Computed values

[PBEsol + Landauer transport] W on the Ni site at the Σ3 (111)[11̄0] symmetric tilt grain boundary of CsCl-type NiAl, solute coverage of 1.76 nm⁻² (remark: the same calculation in r2SCAN missed its lab check on pure metals' clean boundaries; may not be converged): specific resistance added to the clean boundary's = 0.372 fΩ m², specific resistance = 1.05 fΩ m², mean electron reflection probability = 53.2 %, Landauer conductance per area = 0.5064 ×10¹⁵ S/m²
[RPBE on r²SCAN+rVV10 geometries] short-circuited Ir(111)/Hf₀.₅Zr₀.₅O₂(111)/Ir(111) capacitor with the film in the ferroelectric Pca2_1 phase, 6 cation planes thick, ordered alloy, fcc Ir strained to fit the film, abrupt single-domain model, polarization counted from cubic fluorite, with 1/2 O added for each outermost cation at its top interface, at the bottom electrode (remark: the same calculation in r2SCAN+rVV10 missed its lab check; includes any change in the interface's bonding): change in the electron barrier on polarization switching (pointing away from the electrode minus toward it) = -0.11 eV
[r²SCAN+rVV10//rev-vdW-DF2] Mo₃Si(110) surface reaction SiCl₄* → SiCl₃* + Cl* (Si-terminated slab, 8.9 at./nm² of preadsorbed Si), lateral cell area: 1.35 nm² (remark: the same calculation in rev-vdW-DF2 missed its lab check on clean surfaces' barriers): activation barrier from the adsorbed reactant = 1.22 eV, energy of the transition state relative to the gas-phase reactant = 0.73 eV
[ωB97M-V/SMD//B3LYP-D4] fourth transition state in the aqueous cleavage of the Ti-N bond of Ti(OH)3-NHTi(OH)3 (a cluster model of the oxidised surface of a nitride of Ti) by H2O2 (keeping its O-O bond), 3 further explicit waters, etchant at 1 mol/L, a path on which the metal first binds the new group; at this point: Ti-N breaks and H transfer: Ti-N Wiberg bond order (bond to the leaving group) = 0.07, intrinsic atomic orbital charge on the central Ti = 1.46 e, intrinsic atomic orbital charge on the leaving N = -0.92 e
[RPBE ΔSCF on r²SCAN+rVV10 geometries] adsorbate-free Rh(111), Cr atom (in C4CrO4; bonded to 4 C, and to 3 Rh of the surface) of reacted Cr(CO)6 (split into C4CrO4 (on Rh) and 2 × CO (on Rh)), adsorbed at a surface density of 1.01 × 10¹⁴ per cm² (remark: not checked against measurements; other products may be lower; less sure for a transition metal in a compound): core-level Cr 2p3/2 binding-energy shift (relative to Cr bonded to 6 C in gaseous Cr(CO)6, after adding the adsorbate-free surface's work function) = -2.70 eV
[rev-vdW-DF2] α-Al₂O₃(0001) (hydroxylated, 15.3 μ-OH/nm²), ordered monolayer of the silanetriol C11H27NO3Si (O-H* + R-Si(OH)3 → O-Si(OH)2R* + H2O, R = 11-aminoundecyl) (remark: this kind of calculation missed its lab check; the silanes aren't cross-linked): packing density with the lowest energy per molecule (out of 3.41 and 5.11) = 3.41 molecules/nm²
[r²SCAN+rVV10] Ge(110), each top Ge atom capped by one H, after adsorption of 1.5 HCl nm⁻², A = 1.36 nm² per surface cell (remark: a rebuilt layer, which a real surface needn't reach; this method missed its lab check on level shifts): highest occupied level of the slab's upper half (relative to vacuum) = -4.89 eV, lowest unoccupied level of the slab's upper half (relative to vacuum) = -3.77 eV
[r2SCAN] Ge vacancy near the SiO₂/Si₀.₇₅Ge₀.₂₅(110) interface (Si₀.₇₅Ge₀.₂₅ strained to Si), 2.9 Å from interface 1 on the Si₀.₇₅Ge₀.₂₅ side, at a site with 1 Ge and 3 Si nearest neighbours (remark: one site in one model; one charge is only metastable; the defect moves or rebonds away from this site; not converged with the cell's size; the same calculation in HSE06 missed its lab check): transition level above valence band of Si0.75Ge0.25 (+2/0) = -0.26 eV, transition level above valence band of Si0.75Ge0.25 (-2/-3) = 0.92 eV
[RPBE//r²SCAN+rVV10] hydroxylated m-ZrO₂ ((1̄11)) with surface densities of 2.3 terminal OH, 2.3 bridging OH and 2.3 H₂O per nm², reaction O-H* + ZnEt2 → O-ZnEt* + C2H6 (first ligand exchange), lateral cell area of 1.33 nm² (remark: not checked against measurements): adsorption energy before reaction (negative if bound) = 1.02 eV, reaction energy (from the separated reactants to the separated products, at the best site found) = -0.80 eV
[rev-vdW-DF2] Nb_3 on clean GaN(101̄0), most stable structure located, not reacted with the substrate (remark: the same calculation in r2SCAN+rVV10 missed its lab check; the flat form isn't level): energy per atom relative to the bulk metal = 1.64 eV
[LDA] antipolar orthorhombic (Pbca) Hf0.75Zr0.25O2 with Gd on 12.5% of the cation sites and compensating vacancies on 3.12% of the O sites, stress-free, one quasi-random Hf21Zr7Gd4O62 cell (remark: not checked against measurements; 4f levels left out): calculated band gap (counting any defect levels) = 3.79 eV
[PBEsol on HSE06 geometries] diamond cubic Si in Fd-3m, Te on Si's site next to interstitial O, charge +1, spin 1/2, about Cs symmetry, nucleus: Si with 3 Si at 2.32 to 2.35 Å and 1 Te at 2.68 Å, with the most spin, mean of 2 alike (remark: probably depends on the cell's size; the isotropic part lacks core polarization): isotropic ²⁹Si hyperfine coupling a = -17.9 MHz, axial ²⁹Si hyperfine coupling b (A∥ = a + 2b) = -10.3 MHz
[optB88-vdW on rev-vdW-DF2 geometries] bare Ag(111) substrate, ordered monolayer of the phosphonic acid C6H7O3P (R-PO(OH)2 → RPO3H* + ½ H2, R = phenyl), areal density 3.47 nm⁻², 1-molecule supercell (remark: this kind of calculation missed its lab check; such changes were mostly too negative; noisy by about 0.05 eV): change in work function on coating = -0.69 eV
[collision-limit rate theory on ωB97M-V//ωB97X-D3(BJ)] gas-phase protolysis Cu(dmap)2 + HCOOH → Cu(HCOO)(dmap) + Hdmap, Hdmap: 1-dimethylamino-2-propanol, dmap: 1-dimethylamino-2-propoxide (remark: this method missed its lab check on rates; no saddle was found, and the real rate may be far lower): log10 of an upper bound on the rate constant in cm³ molecule⁻¹ s⁻¹ (100 °C, high-pressure limit) = -9.6, log10 of an upper bound on the rate constant in cm³ molecule⁻¹ s⁻¹ (200 °C, high-pressure limit) = -9.5, log10 of an upper bound on the rate constant in cm³ molecule⁻¹ s⁻¹ (300 °C, high-pressure limit) = -9.4, log10 of an upper bound on the rate constant in cm³ molecule⁻¹ s⁻¹ (400 °C, high-pressure limit) = -9.4
[r²SCAN+rVV10] a-SiO₂ with 4.1 surface OH sites per nm², loss peak (mostly the O-H stretch of hydrogen-bonded OH bonded to Si) in the infrared difference spectrum (after less before, reacting groups only, field normal to the surface, 20 cm-1 line width) of the step O-H* + O-MoCl4* → (O)2MoCl3* + HCl (earlier: MoCl5 binds at O-H and loses Cl as HCl), A_cell = 1.5 nm² (remark: not checked against measurements; one small patch, and a learned potential made the glass; the product may have lower forms): infrared intensity lost (per cell, as that of one line of the same height) = 120 km/mol
[PBEsol on HSE06 geometries] baddeleyite-type HfO₂, Si–Ca complex (SiHf–CaHf), charge -1, spin 1/2, about C1 symmetry, nucleus: Hf with 7 O at 2.02 to 2.33 Å, 3.54 Å from the atom with the most spin (remark: this charge is never the stable one; the isotropic part lacks core polarization): isotropic ¹⁷⁷Hf hyperfine coupling a = -9.52 MHz, axial ¹⁷⁷Hf hyperfine coupling b (A∥ = a + 2b) = 0.67 MHz
[ωB97X-D3(BJ)] product complex of the gas-phase ligand exchange YCp3 + AlCl3 → YCp2Cl + AlCpCl2, 2S+1 = 1: Y-C distance (bond that the reaction breaks) = 4.95 Å, Y-C Mayer bond order (bond that the reaction breaks) = 0.00, Al-Cl distance (bond that the reaction breaks) = 2.30 Å, Al-Cl Mayer bond order (bond that the reaction breaks) = 0.64, Y-Cl distance (bond that the reaction forms) = 2.67 Å, Y-Cl Mayer bond order (bond that the reaction forms) = 0.50
[detailed balance with unit sticking on rev-vdW-DF2] SiI3CH3 adsorbed on Si/Ti-terminated C54-TiSi2(131) (axes a < b < c) (remark: this method missed its lab check on binding energies; an adsorbate has partly split; some starts fell apart, so it may be short-lived): log10 of the desorption rate constant in s⁻¹ (200 °C) = -12.0, log10 of the desorption rate constant in s⁻¹ (300 °C) = -7.1, log10 of the desorption rate constant in s⁻¹ (400 °C) = -3.6
[optB88-vdW//rev-vdW-DF2] reaction Ni(iPr-dad)2* + O* → Ni(CH3CH(CH3)NCHCHNC(CH3)CH3)(iPr-dad)* + OH* on Ni(111), iPr-dad: 1,4-diisopropyl-1,4-diazabutadiene (remark: this method puts whole depositions too far uphill; close to its periodic image, so may depend on the cell's size): reaction energy (each species adsorbed separately) = -0.54 eV
[DD-RSH-CAM] rhombohedral BaO₃Ti, Mg on the Ba site (MgBa) (remark: the carriers may be the host's own; a charge may not be stable): transition level above valence band (+2/0) = 1.60 eV, transition level below conduction band (+2/0) = 3.59 eV
[LAK ΔSCF on r²SCAN geometries] Ga-Zn-O in the amorphous phase (Ga:Zn at. ratio 1:1), nearest metal to an H on metal at an O vacancy holding one H (charge +1) (remark: not checked against measurements; a learned potential made the glass; without the cell's charged background, about 0.2 eV higher per unit of positive charge; some sites include a lasting rearrangement of the glass): core-level Zn 2p binding-energy shift (relative to its element's mean in the defect-free film, mean over 10 sites where that is Zn) = 0.30 eV, core-level Zn 2p binding-energy shift (relative to its element's mean in the defect-free film, lowest of 10 sites where that is Zn) = -0.05 eV, core-level Zn 2p binding-energy shift (relative to its element's mean in the defect-free film, highest of 10 sites where that is Zn) = 0.65 eV
[rev-vdW-DF2//r²SCAN+rVV10] MgF2(110), reaction Mg(CH3COO)* + F* + CH3COOH(g) → Mg(CH3COO)2* + HF(g) at a top Mg atom (originally bonded to 5 F), 1.58 nm² cell (remark: not checked against measurements; a state may be metastable): reaction energy of the ligand's uptake = 0.23 eV
[r2SCAN] amorphous In-Ga-Zn oxide (In:Ga:Zn = 1:3:6), O atom (bonded to 1 In, 1 Ga and 1 Zn; 2.54 Å from the defect) at interstitial H (charge -1; as H on metal; nearest metals Zn at 1.6 Å, In at 2.2 Å, Zn at 2.6 Å, Ga at 2.7 Å and Ga at 3.1 Å) (remark: not checked against measurements; a learned potential made the glass; usually not the lowest form at this charge; includes a lasting rearrangement of the glass; without the cell's charged background, about 0.2 eV higher per unit of positive charge; with the core hole its sign may differ): initial-state O 1s binding-energy shift (relative to its element's mean in the defect-free film) = -0.15 eV, initial-state O 1s binding-energy shift (relative to the same atom without the defect) = -0.10 eV
[r²SCAN+rVV10] Ru(101̄0) slab, initially bare, with N surface coverage of 4.4 atoms per square nanometre, removal of one surface atom as Ru(g), A = 0.92 nm² per surface cell (remark: not checked against measurements; an upper bound; r2SCAN+rVV10's magnetism here may be an artefact): removal energy (at the easiest site found, with any ligands taken from the surface) = 7.87 eV